DFT results

Compound	Symmetry	Case	Method	Surface energy γ [J m⁻²]
half-Heusler ZrIrAs	-	(110) surface plane	r2SCAN meta-GGA	1.81
tetragonal Ga4GeSb2Se	I-4	(110) surface plane	r²SCAN+rVV10	0.76
Bi4Te3S3	R3m	(11-20) surface	r²SCAN+rVV10	0.56
monoclinic ZnSn2As3	Cc	(001) surface plane	r2SCAN meta-GGA	0.08